Calculated properties

Formula & Space group & Case & Theory & Remark & A$_{iso}$(⁶⁹Ga) [MHz] & b(⁶⁹Ga) (axial hf term, A∥ = a + 2b) [MHz] \\
\hline
wurtzite GaN & P63mc & Al on Ga's site next to Mn on Ga's site, charge +1, spin 3/2, about C1 symmetry, nucleus: Ga with 4 N at 1.94 to 2.00 Å, 3.2 Å from the atom with the most spin & r2SCAN on HSE06 geometries & the isotropic part lacks core polarization; in a test radical the isotropic part was over 25% off the all-electron value & 29.5 & 1.59 \\